Simulation summary

When Sc2Cu3RhSi4 (C222) is calculated with PET-OMat-S (machine-learned potential), the bulk elastic modulus is 130 GPa. When Pb3Bi2Se6 (R-3m) is calculated with rev-vdW-DF2, the bulk elastic modulus is 41 GPa.